DFT results

Formula & Method & Remark & Result & expt. \\
\hline
Zn0.4375Cd0.5625Se/Zn0.4375Cd0.3125Mg0.25Se on InP(001) & HSE06 + spin-orbit coupling & - & conduction band step from Zn₀.₄₃₇₅Cd₀.₅₆₂₅Se to Zn₀.₄₃₇₅Cd₀.₃₁₂₅Mg₀.₂₅Se 0.314 eV; valence band step from Zn₀.₄₃₇₅Cd₀.₃₁₂₅Mg₀.₂₅Se to Zn₀.₄₃₇₅Cd₀.₅₆₂₅Se 0.173 eV; calculated energy gap of Zn₀.₄₃₇₅Cd₀.₅₆₂₅Se 1.68 eV; calculated energy gap of Zn₀.₄₃₇₅Cd₀.₃₁₂₅Mg₀.₂₅Se 2.17 eV & - \\
InAs0.9375P0.0625/InP on InAs0.9375P0.0625(110) & HSE06 + spin-orbit coupling & - & conduction band step from InAs₀.₉₃₇₅P₀.₀₆₂₅ to InP 0.240 eV; valence band step from InP to InAs₀.₉₃₇₅P₀.₀₆₂₅ 0.282 eV; calculated energy gap of InAs₀.₉₃₇₅P₀.₀₆₂₅ 0.357 eV; calculated energy gap of InP 0.879 eV & - \\
ZnO/Mg0.1875Zn0.8125O on Mg0.3125Zn0.6875O(0001) & HSE06 + spin-orbit coupling & - & conduction band step from ZnO to Mg₀.₁₈₇₅Zn₀.₈₁₂₅O 0.246 eV; calculated energy gap of ZnO 2.47 eV; calculated energy gap of Mg₀.₁₈₇₅Zn₀.₈₁₂₅O 2.86 eV & - \\
Hg0.4375Zn0.5625S/Zn0.5Cd0.125Mg0.375S0.75Se0.125Te0.125 on GaAs(001) & HSE06 + spin-orbit coupling & - & conduction band step from Hg₀.₄₃₇₅Zn₀.₅₆₂₅S to Zn₀.₅Cd₀.₁₂₅Mg₀.₃₇₅S₀.₇₅Se₀.₁₂₅Te₀.₁₂₅ 0.952 eV; valence band step from Zn₀.₅Cd₀.₁₂₅Mg₀.₃₇₅S₀.₇₅Se₀.₁₂₅Te₀.₁₂₅ to Hg₀.₄₃₇₅Zn₀.₅₆₂₅S -0.00980 eV; calculated energy gap of Hg₀.₄₃₇₅Zn₀.₅₆₂₅S 1.71 eV; calculated energy gap of Zn₀.₅Cd₀.₁₂₅Mg₀.₃₇₅S₀.₇₅Se₀.₁₂₅Te₀.₁₂₅ 2.66 eV & - \\
In0.9375Al0.0625As0.9375Sb0.0625/In0.6875Ga0.3125As0.75Sb0.25 on GaSb(001) & HSE06 + spin-orbit coupling & - & conduction band step from In₀.₉₃₇₅Al₀.₀₆₂₅As₀.₉₃₇₅Sb₀.₀₆₂₅ to In₀.₆₈₇₅Ga₀.₃₁₂₅As₀.₇₅Sb₀.₂₅ 0.00427 eV; valence band step from In₀.₆₈₇₅Ga₀.₃₁₂₅As₀.₇₅Sb₀.₂₅ to In₀.₉₃₇₅Al₀.₀₆₂₅As₀.₉₃₇₅Sb₀.₀₆₂₅ -0.204 eV; calculated energy gap of In₀.₉₃₇₅Al₀.₀₆₂₅As₀.₉₃₇₅Sb₀.₀₆₂₅ 0.298 eV; calculated energy gap of In₀.₆₈₇₅Ga₀.₃₁₂₅As₀.₇₅Sb₀.₂₅ 0.0984 eV & - \\
GaAs₀.₆₂₅P₀.₁₈₇₅Sb₀.₁₈₇₅/Ge heterojunction, coherently strained to (110)-oriented Ge & HSE06 + spin-orbit coupling & this method failed a lab check: barrier for electrons & conduction band step from GaAs₀.₆₂₅P₀.₁₈₇₅Sb₀.₁₈₇₅ to Ge -0.116 eV & - \\
GaP/AlAs0.625P0.375 on GaP(001) & HSE06 + spin-orbit coupling & - & conduction band step from GaP to AlAs₀.₆₂₅P₀.₃₇₅ -0.552 eV; valence band step from AlAs₀.₆₂₅P₀.₃₇₅ to GaP 0.107 eV; calculated energy gap of GaP 2.22 eV; calculated energy gap of AlAs₀.₆₂₅P₀.₃₇₅ 1.77 eV & - \\
Si0.59375Ge0.40625/Ge0.9375Sn0.0625 on Ge(001) & HSE06 + spin-orbit coupling & - & conduction band step from Si₀.₅₉₃₇₅Ge₀.₄₀₆₂₅ to Ge₀.₉₃₇₅Sn₀.₀₆₂₅ 0.391 eV; valence band step from Ge₀.₉₃₇₅Sn₀.₀₆₂₅ to Si₀.₅₉₃₇₅Ge₀.₄₀₆₂₅ -0.459 eV; calculated energy gap of Si₀.₅₉₃₇₅Ge₀.₄₀₆₂₅ 0.614 eV; calculated energy gap of Ge₀.₉₃₇₅Sn₀.₀₆₂₅ 0.546 eV & - \\
Al0.75Ga0.25As0.0625Sb0.9375/InAs on AlSb(001) & HSE06 + spin-orbit coupling & - & conduction band step from Al₀.₇₅Ga₀.₂₅As₀.₀₆₂₅Sb₀.₉₃₇₅ to InAs -1.39 eV; valence band step from InAs to Al₀.₇₅Ga₀.₂₅As₀.₀₆₂₅Sb₀.₉₃₇₅ 0.221 eV; calculated energy gap of Al₀.₇₅Ga₀.₂₅As₀.₀₆₂₅Sb₀.₉₃₇₅ 1.34 eV; calculated energy gap of InAs 0.175 eV & - \\
Si₀.₂₅Ge₀.₇₅/Ge heterojunction, coherently strained to (001)-oriented Ge & HSE06 + spin-orbit coupling & - & conduction band step from Si₀.₂₅Ge₀.₇₅ to Ge 0.0787 eV; valence band step from Ge to Si₀.₂₅Ge₀.₇₅ -0.151 eV; calculated energy gap of Si₀.₂₅Ge₀.₇₅ 0.788 eV; calculated energy gap of Ge 0.716 eV & - \\
GaSb/GaAs₀.₂₅Sb₀.₇₅ heterojunction, coherently strained to (001)-oriented GaSb & HSE06 + spin-orbit coupling & - & conduction band step from GaSb to GaAs₀.₂₅Sb₀.₇₅ -0.292 eV; valence band step from GaAs₀.₂₅Sb₀.₇₅ to GaSb 0.0281 eV; calculated energy gap of GaSb 0.589 eV; calculated energy gap of GaAs₀.₂₅Sb₀.₇₅ 0.325 eV & - \\
In₀.₇₅Ga₀.₂₅As/In₀.₁₈₇₅Al₀.₃₁₂₅Ga₀.₅As₀.₈₁₂₅P₀.₁₈₇₅ heterojunction, coherently strained to (001)-oriented In₀.₅Al₀.₅As & HSE06 + spin-orbit coupling & - & conduction band step from In₀.₇₅Ga₀.₂₅As to In₀.₁₈₇₅Al₀.₃₁₂₅Ga₀.₅As₀.₈₁₂₅P₀.₁₈₇₅ 0.658 eV; valence band step from In₀.₁₈₇₅Al₀.₃₁₂₅Ga₀.₅As₀.₈₁₂₅P₀.₁₈₇₅ to In₀.₇₅Ga₀.₂₅As 0.161 eV; calculated energy gap of In₀.₇₅Ga₀.₂₅As 0.450 eV; calculated energy gap of In₀.₁₈₇₅Al₀.₃₁₂₅Ga₀.₅As₀.₈₁₂₅P₀.₁₈₇₅ 1.27 eV & - \\
Si0.96875Ge0.03125/Si on Ge(110) & HSE06 + spin-orbit coupling & - & conduction band step from Si₀.₉₆₈₇₅Ge₀.₀₃₁₂₅ to Si -0.00837 eV; valence band step from Si to Si₀.₉₆₈₇₅Ge₀.₀₃₁₂₅ 0.0447 eV; calculated energy gap of Si₀.₉₆₈₇₅Ge₀.₀₃₁₂₅ 0.809 eV; calculated energy gap of Si 0.845 eV & - \\
Al₀.₅₆₂₅Ga₀.₄₃₇₅N/In₀.₁₈₇₅Al₀.₈₁₂₅N heterojunction, coherently strained to (10−10)-oriented GaN & HSE06 + spin-orbit coupling & - & conduction band step from Al₀.₅₆₂₅Ga₀.₄₃₇₅N to In₀.₁₈₇₅Al₀.₈₁₂₅N -0.347 eV; calculated energy gap of Al₀.₅₆₂₅Ga₀.₄₃₇₅N 4.12 eV & - \\
Ge/Si₀.₃₄₃₇₅Ge₀.₅₃₁₂₅Sn₀.₁₂₅ heterojunction, coherently strained to (110)-oriented Si₀.₃₄₃₇₅Ge₀.₅₃₁₂₅Sn₀.₁₂₅ & HSE06 + spin-orbit coupling & - & conduction band step from Ge to Si₀.₃₄₃₇₅Ge₀.₅₃₁₂₅Sn₀.₁₂₅ 0.0695 eV; valence band step from Si₀.₃₄₃₇₅Ge₀.₅₃₁₂₅Sn₀.₁₂₅ to Ge 0.147 eV; calculated energy gap of Ge 0.610 eV; calculated energy gap of Si₀.₃₄₃₇₅Ge₀.₅₃₁₂₅Sn₀.₁₂₅ 0.826 eV & - \\
InAs/In0.25Al0.6875Ga0.0625As on In0.625Al0.375As(001) & HSE06 + spin-orbit coupling & - & conduction band step from InAs to In₀.₂₅Al₀.₆₈₇₅Ga₀.₀₆₂₅As 0.927 eV; valence band step from In₀.₂₅Al₀.₆₈₇₅Ga₀.₀₆₂₅As to InAs 0.357 eV; calculated energy gap of InAs 0.319 eV; calculated energy gap of In₀.₂₅Al₀.₆₈₇₅Ga₀.₀₆₂₅As 1.60 eV & - \\
Al₀.₀₆₂₅Ga₀.₉₃₇₅P/In₀.₁₈₇₅Ga₀.₈₁₂₅As₀.₃₇₅P₀.₆₂₅ heterojunction, coherently strained to (001)-oriented GaP & HSE06 + spin-orbit coupling & - & conduction band step from Al₀.₀₆₂₅Ga₀.₉₃₇₅P to In₀.₁₈₇₅Ga₀.₈₁₂₅As₀.₃₇₅P₀.₆₂₅ -0.0167 eV; valence band step from In₀.₁₈₇₅Ga₀.₈₁₂₅As₀.₃₇₅P₀.₆₂₅ to Al₀.₀₆₂₅Ga₀.₉₃₇₅P -0.444 eV; calculated energy gap of Al₀.₀₆₂₅Ga₀.₉₃₇₅P 2.22 eV; calculated energy gap of In₀.₁₈₇₅Ga₀.₈₁₂₅As₀.₃₇₅P₀.₆₂₅ 1.76 eV & - \\
In₀.₉₃₇₅Ga₀.₀₆₂₅As/In₀.₆₈₇₅Al₀.₃₁₂₅As heterojunction, coherently strained to (001)-oriented InP & HSE06 + spin-orbit coupling & - & conduction band step from In₀.₉₃₇₅Ga₀.₀₆₂₅As to In₀.₆₈₇₅Al₀.₃₁₂₅As 0.432 eV; valence band step from In₀.₆₈₇₅Al₀.₃₁₂₅As to In₀.₉₃₇₅Ga₀.₀₆₂₅As 0.225 eV; calculated energy gap of In₀.₉₃₇₅Ga₀.₀₆₂₅As 0.346 eV; calculated energy gap of In₀.₆₈₇₅Al₀.₃₁₂₅As 1.00 eV & - \\
CdS₀.₆₂₅Se₀.₃₇₅/CdS heterojunction, coherently strained to (001)-oriented InP & HSE06 + spin-orbit coupling & - & conduction band step from CdS₀.₆₂₅Se₀.₃₇₅ to CdS 0.0624 eV; valence band step from CdS to CdS₀.₆₂₅Se₀.₃₇₅ 0.294 eV; calculated energy gap of CdS₀.₆₂₅Se₀.₃₇₅ 1.74 eV; calculated energy gap of CdS 2.09 eV & - \\
In0.375Al0.625As/Al0.375Ga0.625As0.6875Sb0.3125 on InP(001) & HSE06 + spin-orbit coupling & - & conduction band step from In₀.₃₇₅Al₀.₆₂₅As to Al₀.₃₇₅Ga₀.₆₂₅As₀.₆₈₇₅Sb₀.₃₁₂₅ 0.0139 eV; valence band step from Al₀.₃₇₅Ga₀.₆₂₅As₀.₆₈₇₅Sb₀.₃₁₂₅ to In₀.₃₇₅Al₀.₆₂₅As -0.458 eV; calculated energy gap of In₀.₃₇₅Al₀.₆₂₅As 1.61 eV; calculated energy gap of Al₀.₃₇₅Ga₀.₆₂₅As₀.₆₈₇₅Sb₀.₃₁₂₅ 1.17 eV & - \\
Al₀.₅₆₂₅Ga₀.₄₃₇₅As₀.₅₆₂₅P₀.₄₃₇₅/GaAs heterojunction, coherently strained to (001)-oriented GaAs & HSE06 + spin-orbit coupling & - & conduction band step from Al₀.₅₆₂₅Ga₀.₄₃₇₅As₀.₅₆₂₅P₀.₄₃₇₅ to GaAs -0.113 eV; valence band step from GaAs to Al₀.₅₆₂₅Ga₀.₄₃₇₅As₀.₅₆₂₅P₀.₄₃₇₅ -0.451 eV; calculated energy gap of Al₀.₅₆₂₅Ga₀.₄₃₇₅As₀.₅₆₂₅P₀.₄₃₇₅ 1.87 eV; calculated energy gap of GaAs 1.30 eV & - \\
GaSb/In₀.₅₆₂₅Al₀.₄₃₇₅As₀.₅Sb₀.₅ heterojunction, coherently strained to (001)-oriented GaSb & HSE06 + spin-orbit coupling & - & conduction band step from GaSb to In₀.₅₆₂₅Al₀.₄₃₇₅As₀.₅Sb₀.₅ -0.123 eV; valence band step from In₀.₅₆₂₅Al₀.₄₃₇₅As₀.₅Sb₀.₅ to GaSb 0.446 eV; calculated energy gap of GaSb 0.589 eV; calculated energy gap of In₀.₅₆₂₅Al₀.₄₃₇₅As₀.₅Sb₀.₅ 0.912 eV & - \\
KTa₀.₅Sb₀.₅O₃/SrTiO₃ heterojunction, coherently strained to (001)-oriented Sr₀.₅Pb₀.₅TiO₃ & a dielectric-dependent hybrid + spin-orbit coupling & this method failed a lab check: barrier for electrons & conduction band step from KTa₀.₅Sb₀.₅O₃ to SrTiO₃ -1.07 eV & - \\
In₀.₃₁₂₅Ga₀.₆₈₇₅As/Al₀.₁₂₅Ga₀.₈₇₅As₀.₇₅Sb₀.₂₅ heterojunction, coherently strained to (001)-oriented GaAs & HSE06 + spin-orbit coupling & - & conduction band step from In₀.₃₁₂₅Ga₀.₆₈₇₅As to Al₀.₁₂₅Ga₀.₈₇₅As₀.₇₅Sb₀.₂₅ 0.422 eV; valence band step from Al₀.₁₂₅Ga₀.₈₇₅As₀.₇₅Sb₀.₂₅ to In₀.₃₁₂₅Ga₀.₆₈₇₅As -0.202 eV; calculated energy gap of In₀.₃₁₂₅Ga₀.₆₈₇₅As 0.878 eV; calculated energy gap of Al₀.₁₂₅Ga₀.₈₇₅As₀.₇₅Sb₀.₂₅ 1.10 eV & - \\
InAs/AlSb heterojunction, coherently strained to (110)-oriented GaSb & HSE06 + spin-orbit coupling & - & conduction band step from InAs to AlSb 1.42 eV; valence band step from AlSb to InAs -0.242 eV; calculated energy gap of InAs 0.253 eV; calculated energy gap of AlSb 1.43 eV & the interface of AlSb with InAs: conduction band offset = 1.3 eV (AlSb's edge is the higher), valence band offset = 0.18 eV (in size, film, strained InAs grown on AlSb, X-ray photoemission spectroscopy) \\
In₀.₃₁₂₅Ga₀.₆₈₇₅As/In₀.₁₈₇₅Al₀.₈₁₂₅As heterojunction, coherently strained to (001)-oriented GaAs & HSE06 + spin-orbit coupling & - & conduction band step from In₀.₃₁₂₅Ga₀.₆₈₇₅As to In₀.₁₈₇₅Al₀.₈₁₂₅As 0.462 eV; valence band step from In₀.₁₈₇₅Al₀.₈₁₂₅As to In₀.₃₁₂₅Ga₀.₆₈₇₅As 0.507 eV; calculated energy gap of In₀.₃₁₂₅Ga₀.₆₈₇₅As 0.878 eV; calculated energy gap of In₀.₁₈₇₅Al₀.₈₁₂₅As 1.85 eV & - \\
Zn₀.₄₃₇₅Mg₀.₅₆₂₅S₀.₆₈₇₅Te₀.₃₁₂₅/ZnS₀.₂₅Se₀.₇₅ heterojunction, coherently strained to (001)-oriented ZnSe & HSE06 + spin-orbit coupling & - & conduction band step from Zn₀.₄₃₇₅Mg₀.₅₆₂₅S₀.₆₈₇₅Te₀.₃₁₂₅ to ZnS₀.₂₅Se₀.₇₅ -0.285 eV; valence band step from ZnS₀.₂₅Se₀.₇₅ to Zn₀.₄₃₇₅Mg₀.₅₆₂₅S₀.₆₈₇₅Te₀.₃₁₂₅ 0.317 eV; calculated energy gap of Zn₀.₄₃₇₅Mg₀.₅₆₂₅S₀.₆₈₇₅Te₀.₃₁₂₅ 2.40 eV; calculated energy gap of ZnS₀.₂₅Se₀.₇₅ 2.43 eV & - \\
β-Ga₂O₃/β-In₀.₂₅Ga₁.₇₅O₃ heterojunction, coherently strained to (001)-oriented β-Ga₂O₃ & a dielectric-dependent hybrid + spin-orbit coupling & - & conduction band step from β-Ga₂O₃ to β-In₀.₂₅Ga₁.₇₅O₃ -0.168 eV; calculated energy gap of β-Ga₂O₃ 5.04 eV; calculated energy gap of β-In₀.₂₅Ga₁.₇₅O₃ 4.86 eV & - \\
ZnS₀.₅₆₂₅Te₀.₄₃₇₅/ZnS₀.₁₈₇₅Se₀.₈₁₂₅ heterojunction, coherently strained to (001)-oriented GaAs & HSE06 + spin-orbit coupling & - & conduction band step from ZnS₀.₅₆₂₅Te₀.₄₃₇₅ to ZnS₀.₁₈₇₅Se₀.₈₁₂₅ -0.308 eV; valence band step from ZnS₀.₁₈₇₅Se₀.₈₁₂₅ to ZnS₀.₅₆₂₅Te₀.₄₃₇₅ 0.507 eV; calculated energy gap of ZnS₀.₅₆₂₅Te₀.₄₃₇₅ 2.20 eV; calculated energy gap of ZnS₀.₁₈₇₅Se₀.₈₁₂₅ 2.40 eV & - \\
GaSb/In₀.₈₇₅Al₀.₁₂₅As₀.₈₇₅Sb₀.₁₂₅ heterojunction, coherently strained to (001)-oriented GaSb & HSE06 + spin-orbit coupling & - & conduction band step from GaSb to In₀.₈₇₅Al₀.₁₂₅As₀.₈₇₅Sb₀.₁₂₅ -0.736 eV; valence band step from In₀.₈₇₅Al₀.₁₂₅As₀.₈₇₅Sb₀.₁₂₅ to GaSb 0.498 eV; calculated energy gap of GaSb 0.589 eV; calculated energy gap of In₀.₈₇₅Al₀.₁₂₅As₀.₈₇₅Sb₀.₁₂₅ 0.352 eV & - \\
InP/InAs₀.₅P₀.₅ heterojunction, coherently strained to (001)-oriented InAs₀.₂₅P₀.₇₅ & HSE06 + spin-orbit coupling & - & conduction band step from InP to InAs₀.₅P₀.₅ -0.228 eV; valence band step from InAs₀.₅P₀.₅ to InP -0.242 eV; calculated energy gap of InP 1.30 eV; calculated energy gap of InAs₀.₅P₀.₅ 0.825 eV & - \\
In₀.₁₂₅Ga₀.₈₇₅Sb/In₀.₉₃₇₅Al₀.₀₆₂₅As heterojunction, coherently strained to (001)-oriented AlAs₀.₃₁₂₅Sb₀.₆₈₇₅ & HSE06 + spin-orbit coupling & - & conduction band step from In₀.₁₂₅Ga₀.₈₇₅Sb to In₀.₉₃₇₅Al₀.₀₆₂₅As -0.805 eV; valence band step from In₀.₉₃₇₅Al₀.₀₆₂₅As to In₀.₁₂₅Ga₀.₈₇₅Sb 0.740 eV; calculated energy gap of In₀.₁₂₅Ga₀.₈₇₅Sb 0.509 eV; calculated energy gap of In₀.₉₃₇₅Al₀.₀₆₂₅As 0.445 eV & - \\